First-principles data

At the PBE level, Cu3Au-type Ag3In shows a bulk modulus of 80 GPa. According to GFN1-xTB (tight binding), wurtzite AlP has a bulk modulus of 69 GPa. In experiments on AlP (F-43m), the bulk modulus is 95 GPa. At the PBE level, rhombohedral Be2Cd2SeTe3 (R3m) shows a bulk modulus of 46 GPa. According to PBEsol, hexagonal TiB2 has a bulk modulus of 264 GPa. As measured, TiB2 (P6/mmm) has a bulk modulus of 240 GPa (hexagonal, from single-crystal elastic constants). According to PET-OMat-S (machine-learned potential), Li2Ag4PtNi (R-3m) has a bulk modulus of 88 GPa. According to SevenNet-0 (machine-learned potential), Co2Ni2GeSi3 (Pm) has a bulk modulus of 173 GPa. At the MACE-MPA-0 (machine-learned potential) level, cubic BaTiO3 (Pm-3m) (at 4 GPa) shows a bulk modulus of 190 GPa. As measured, BaTiO3 (cubic perovskite, Pm-3m) at ambient pressure has a bulk modulus of 200 GPa. According to PET-OMat-S+D3(BJ) (machine-learned potential), Sr2GaVO6 (Fm-3m) has a bulk modulus of 166 GPa.